Computed values

A substitutional Pt impurity at the Si site (Pt(Si)) in Hf₃Si₂ [P4/mbm, no. 127] (1 in 12) was studied in PET-MAD-S 1.6 (machine-learned potential), where its substitution energy equals 0.22 eV.
BaIrO₃ [C2/c, no. 15] was studied in HSEsol, where its density of states within about 0.4 eV of the Fermi level equals 0.409 states/eV per atom.
Ta substituting for In in rock-salt InAs [Fm-3m] (1 in 16) was studied in HISS, where its density of states within about 0.4 eV of the Fermi level equals 0.355 states/eV per atom.
Within vdW-DF2, a Ni₂CuAl₂(112̄0) slab [P3m1, no. 156] (4.0 Å film) (remark: doubtful: it includes the strain energy of another functional's geometry) is found to have a surface energy of 1.30 J/m2.
TiFe₃Al₂ [P4/mmm, no. 123] was studied in mBEEF, where its density of states within about 0.2 eV of the Fermi level equals 0.473 states/eV per atom, its spin polarisation near the Fermi level equals -52.81 % and its largest spin moment on one atom equals 1.300 μB.
Within HSE06 hybrid DFT, a neutral vanadium-on-Au antisite in Ag₂AuVS₄ [I4̄2m, no. 121] (32-atom cell) is found to have a net spin moment of the cell of 4 μB and a largest spin moment on one atom of 1.895 μB.
Hf₂ZnIn [P4/mmm, no. 123] was studied in DFT (PBEsol) (remark: doubtful), where its mean Fermi velocity equals 3.019 10⁵ m/s.
A neutral Ir interstitial (Irᵢ) in Ir₂Cu₃Al₅ [C2/m, no. 12] (30-atom cell, from the pure elements) was studied in r2SCAN+D3(BJ), where its formation energy equals -0.78 eV.
Within r2SCAN meta-GGA, a sheet of NbSe5 [Cmcm] (1 layer) is found to have a density of states within about 0.2 eV of the Fermi level of 0.284 states/eV per atom.
In₂Ga₄As₅Sb [Pm, no. 6] was studied in HSE06 hybrid DFT, where its calculated gap between filled and empty levels equals 0.099 eV.
Within SevenNet-0 (machine-learned potential), a substitutional B impurity at the O site (B(O)) (site 2 of 2) in KSrNb₂O₆ [Cmmm, no. 65] (1 in 18) is found to have a substitution energy of 6.55 eV.
A substitutional Ga impurity at the Si site (Ga(Si)) (site 9 of 10) in Sn₃GeSi₁₀ [Cm, no. 8] (1 in 50) was studied in r2SCAN meta-GGA, where its density of states within about 0.4 eV of the Fermi level equals 0.056 states/eV per atom.